- third transition state in the aqueous cleavage of the Si-Si bond of Si(SiH3)2(OH)-SiH3 (a cluster model of silicon) by water (helped by ethylenediamine), 3 further explicit waters, etchant at 1 mol/L, associative path; at this point: H transfer: B3LYP-D4/C-PCM r(Si–Si_leaving) 3.965 Å, unsigned wavenumber of the imaginary mode 1122 cm^-1
- reactant complex of the gas-phase oxidative addition NbCp(CO)3 + Si2H6 → Nb(SiH3)2Cp(CO)3, singlet: ωB97X-D3(BJ) breaking Si–Si bond length 2.35 Å, Mayer bond order of the breaking Si–Si bond 0.92, Nb–Si bond length (shorter bond formed by the reaction) 2.68 Å, Nb–Si bond order (Mayer) for the shorter of the bonds formed in the reaction 0.59, Nb–Si distance for the longer bond formed in the reaction 4.07 Å, niobium–silicon Mayer bond order for the longer bond formed during the reaction 0.00
- first transition state in the aqueous oxidation of the Si-Si bond of Si(OH)3-SiH3 (a cluster model of silicon) by HO2⁻, 1 further explicit water, etchant at 1 mol/L, multistep oxidation; at this point: Si-O forms: B3LYP-D4/C-PCM r(Si–Si_leaving) 2.330 Å, unsigned wavenumber of the imaginary mode 72 cm^-1, Si···O distance for the bond being formed 2.390 Å, angle of the bond being formed to the leaving-group bond 73 degrees
- the first transition state in the aqueous cleavage of the Si-Si bond of Si(SiH3)(OH)2-SiH3 (a cluster model of silicon) by OH⁻, 3 further explicit waters, etchant at 1 mol/L, associative path; at this point: Si-O forms: B3LYP-D4/C-PCM r(Si–Si_leaving) 2.347 Å, unsigned wavenumber of the imaginary mode 43 cm^-1, Si···O distance for the bond being formed 2.501 Å, angle of the bond being formed to the leaving-group bond 77 degrees
- the second intermediate in the aqueous cleavage of the Si-Si bond of SiH3-SiH3 (a cluster model of silicon) by HO2⁻ (keeping its O-O bond), 3 further explicit waters, etchant at 1 mol/L, associative path; at this point: with the bond broken and a new group on the center: B3LYP-D4/C-PCM r(Si–Si_leaving) 4.747 Å, Si–O distance to the incoming group 1.689 Å, bond angle between the newly attached and departing groups 45 degrees
- second transition state in the aqueous cleavage of the Si-Si bond of Si(SiH3)2(OH)-SiH3 (a cluster model of silicon) by water (helped by HF), 3 further explicit waters, etchant at 1 mol/L, associative path; at this point: Si-Si breaks and 2 H transfers: B3LYP-D4/C-PCM r(Si–Si_leaving) 3.568 Å, unsigned wavenumber of the imaginary mode 42 cm^-1
- second transition state in the aqueous cleavage of the Si-Si bond of SiH2(SiH3)-SiH3 (a cluster model of silicon) by HF with acetic acid, 3 further explicit waters, etchant at 1 mol/L, its parts already together, associative path; at this point: Si-Si breaks and H transfer: B3LYP-D4/C-PCM r(Si–Si_leaving) 3.204 Å, unsigned wavenumber of the imaginary mode 694 cm^-1
- second transition state in the aqueous cleavage of the Si-Si bond of SiH2-SiH2 in the ring SiH2(SiH2)3 (a cluster model of amorphous silicon) by HF, 3 further explicit waters, etchant at 1 mol/L, associative path; at this point: Si-Si breaks: B3LYP-D4/C-PCM r(Si–Si_leaving) 2.659 Å, unsigned wavenumber of the imaginary mode 48 cm^-1
- Si(GeH₃)(SiH₃)(OH)-SiH₃ in water, before any attack on the bond shown by the dash: B3LYP-D4/C-PCM r(Si–Si_leaving) 2.345 Å
- intermediate in the aqueous cleavage of the Si-Si bond of SiH(SiH3)2-SiH3 (a cluster model of silicon) by F⁻, 3 further explicit waters, etchant at 1 mol/L, direct path with no adduct; at this point: with the bond broken and a new group on the center: B3LYP-D4/C-PCM r(Si–Si_leaving) 4.419 Å
- aqueous SiF-Si under the dimer of a nine-atom cage cut from Si(100) and capped with H, before any attack on the bond shown by the dash: B3LYP-D4/C-PCM r(Si–Si_leaving) 2.354 Å
- intermediate in the aqueous cleavage of the Si-Si bond of SiH2(OH)-Si(SiH3)2GeH3 (a cluster model of SiGe) by water, 3 further explicit waters, in pure water, direct path with no adduct; at this point: with the bond broken and a new group on the center: B3LYP-D4/C-PCM r(Si–Si_leaving) 3.973 Å
- the first intermediate in the aqueous cleavage of the Si-Si bond of Si(SiH3)2(OH)-SiH3 (a cluster model of silicon) by HF, 6 further explicit waters, etchant at 1 mol/L, associative path; at this point: adduct: B3LYP-D4/C-PCM r(Si–Si_leaving) 2.439 Å, Si–F distance to the incoming group 1.930 Å, bond angle between the newly attached and departing groups 177 degrees
- the second intermediate in the aqueous oxidation of the Si-Si bond of SiF-Si across the dimer of a nine-atom cage cut from Si(100) and capped with H (a cluster model of silicon) by HO2⁻, 3 further explicit waters, etchant at 1 mol/L, multistep oxidation; at this point: with the bond broken and a new group on the center: B3LYP-D4/C-PCM r(Si–Si_leaving) 4.460 Å, Si–O distance to the incoming group 1.643 Å, bond angle between the newly attached and departing groups 68 degrees
- intermediate in the aqueous cleavage of the Si-Si bond of Si(OH)3-SiH3 (a cluster model of silicon) by two HF, 3 further explicit waters, etchant at 1 mol/L, its parts already together, associative path; at this point: adduct: B3LYP-D4/C-PCM r(Si–Si_leaving) 2.348 Å, Si–F distance to the incoming group 1.733 Å, bond angle between the newly attached and departing groups 93 degrees
- first transition state in the aqueous oxidation of the Si-Si bond of SiF-Si across the dimer of a nine-atom cage cut from Si(100) and capped with H (a cluster model of silicon) by peracetic acid, 3 further explicit waters, etchant at 1 mol/L, multistep oxidation; at this point: Si-O forms and H transfer: B3LYP-D4/C-PCM r(Si–Si_leaving) 2.392 Å, unsigned wavenumber of the imaginary mode 297 cm^-1, Si···O distance for the bond being formed 2.121 Å, angle of the bond being formed to the leaving-group bond 79 degrees
- first transition state in the aqueous cleavage of the Si-Si bond of Si(SiH3)2(OH)-SiH3 (a cluster model of silicon) by HF, 3 further explicit waters, etchant at 1 mol/L, associative path; at this point: Si-F forms and 2 H transfers: B3LYP-D4/C-PCM r(Si–Si_leaving) 2.398 Å, unsigned wavenumber of the imaginary mode 123 cm^-1, Si···F distance for the bond being formed 2.133 Å, angle of the bond being formed to the leaving-group bond 174 degrees
- gaseous Si(SiH3)2, name: bis(silyl)silicon: ωB97X-D3(BJ) Si-Si distance (center to ligand) 2.347 Å, Si-Si-Si angle (at the central atom) 87 degrees
- second intermediate in the aqueous cleavage of the Si-Si bond of Si(OH)F2-SiH3 (a cluster model of silicon) by F⁻, 3 further explicit waters, etchant at 1 mol/L, associative path; at this point: with the bond broken and a new group on the center: B3LYP-D4/C-PCM r(Si–Si_leaving) 4.183 Å
- second transition state in the aqueous cleavage of the Si-Si bond of Si(SiH3)(OH)2-SiH3 (a cluster model of silicon) by H2F3⁻, 3 further explicit waters, etchant at 1 mol/L, associative path; at this point: Si-Si breaks and 4 H transfers: B3LYP-D4/C-PCM r(Si–Si_leaving) 3.532 Å, unsigned wavenumber of the imaginary mode 42 cm^-1
- the second intermediate in the aqueous cleavage of the Si-Si bond of SiH(OSiH3)(SiH3)-SiH3 (a cluster model of silicon's native oxide) by HF2⁻, 3 further explicit waters, etchant at 1 mol/L, associative path; at this point: with the bond broken and a new group on the center: B3LYP-D4/C-PCM r(Si–Si_leaving) 3.989 Å, Si–F distance to the incoming group 1.641 Å, bond angle between the newly attached and departing groups 88 degrees
- the second transition state in the aqueous cleavage of the Si-Si bond of Si(OH)3-SiH3 (a cluster model of silicon) by water, 3 further explicit waters, in pure water, associative path; at this point: Si-Si breaks and H transfer: B3LYP-D4/C-PCM r(Si–Si_leaving) 3.122 Å, unsigned wavenumber of the imaginary mode 132 cm^-1
- the first intermediate in the aqueous cleavage of the Si-Si bond of SiH(OH)-SiH2 in the ring SiH(OH)(SiH2)4 (a cluster model of amorphous silicon) by F⁻, 3 further explicit waters, etchant at 1 mol/L, associative path; at this point: adduct: B3LYP-D4/C-PCM r(Si–Si_leaving) 2.356 Å, Si–F distance to the incoming group 1.932 Å, bond angle between the newly attached and departing groups 83 degrees
- pre-reaction complex of the gas-phase oxidative addition Co(CH₂CHCH₂)(CO)₂ + Si₂H₆ → Co(CH₂CHCH₂)(SiH₃)₂(CO)₂, singlet: ωB97X-D3(BJ) breaking Si–Si bond length 2.33 Å, Mayer bond order of the breaking Si–Si bond 0.92, Co–Si bond length (shorter bond formed by the reaction) 2.30 Å, Co–Si bond order (Mayer) for the shorter of the bonds formed in the reaction 0.65, Co–Si distance for the longer bond formed in the reaction 3.72 Å, cobalt–silicon Mayer bond order for the longer bond formed during the reaction 0.05